DFT results

| compound | symmetry | method | result |
|---|---|---|---|
| lead aluminate (PbAl2O4) | No. 40 | r2SCAN meta-GGA | Kurtz–Perry effective second-harmonic generation coefficient dKP 1.46 pm/V; maximum second-order NLO coefficient d for co-polarized fundamental and SH waves 3.35 pm/V; Miller's delta 0.098 pm/V |
| AgSc5S8 | No. 216 | r2SCAN meta-GGA | Kurtz–Perry effective second-harmonic generation coefficient dKP 12.8 pm/V; maximum second-order NLO coefficient d for co-polarized fundamental and SH waves 17.4 pm/V; optical index n 2.573; Miller's delta 0.072 pm/V |
| Li4Ga3Si3O12Cl | P-43n | r2SCAN meta-GGA | Kurtz–Perry effective second-harmonic generation coefficient dKP 0.54 pm/V; maximum second-order NLO coefficient d for co-polarized fundamental and SH waves 0.74 pm/V; optical index n 1.586; Miller's delta 0.155 pm/V |
| BaPt2S3 | No. 92 | r2SCAN meta-GGA | Kurtz–Perry effective second-harmonic generation coefficient dKP 0.00 pm/V; maximum second-order NLO coefficient d for co-polarized fundamental and SH waves 0.00 pm/V |
| yttrium calcium oxyborate (Ca4YO(BO3)3) | No. 8 | r2SCAN meta-GGA | Kurtz–Perry effective second-harmonic generation coefficient dKP 1.45 pm/V; maximum second-order NLO coefficient d for co-polarized fundamental and SH waves 2.18 pm/V; Miller's delta 0.176 pm/V |
| monosodium phosphoramidate (NaPO3NH3) | No. 173 | r2SCAN meta-GGA | Kurtz–Perry effective second-harmonic generation coefficient dKP 0.56 pm/V; maximum second-order NLO coefficient d for co-polarized fundamental and SH waves 0.70 pm/V; Miller's delta 0.198 pm/V |
| Hg2BeTe3 | No. 36 | r2SCAN meta-GGA | Kurtz–Perry effective second-harmonic generation coefficient dKP 84.1 pm/V; maximum second-order NLO coefficient d for co-polarized fundamental and SH waves 160 pm/V; Miller's delta 0.106 pm/V |
| Na2HPO3·5H2O | No. 31 | r2SCAN meta-GGA | Kurtz–Perry effective second-harmonic generation coefficient dKP 0.14 pm/V; maximum second-order NLO coefficient d for co-polarized fundamental and SH waves 0.24 pm/V; Miller's delta 0.093 pm/V |
| wurtzite-derived beryllium silicon nitride | - | r2SCAN meta-GGA | Kurtz–Perry effective second-harmonic generation coefficient dKP 1.11 pm/V; maximum second-order NLO coefficient d for co-polarized fundamental and SH waves 1.36 pm/V; Miller's delta 0.032 pm/V |
| CdAl4As4S | R3m | r2SCAN meta-GGA | Kurtz–Perry effective second-harmonic generation coefficient dKP 21.9 pm/V; maximum second-order NLO coefficient d for co-polarized fundamental and SH waves 31.6 pm/V; Miller's delta 0.074 pm/V |
| AgZn3InS5 | No. 1 | r2SCAN meta-GGA | Kurtz–Perry effective second-harmonic generation coefficient dKP 6.77 pm/V; maximum second-order NLO coefficient d for co-polarized fundamental and SH waves 14.1 pm/V; Miller's delta 0.062 pm/V |
| InAlN2 | No. 26 | r2SCAN meta-GGA | Kurtz–Perry effective second-harmonic generation coefficient dKP 3.17 pm/V; maximum second-order NLO coefficient d for co-polarized fundamental and SH waves 5.33 pm/V; Miller's delta 0.035 pm/V |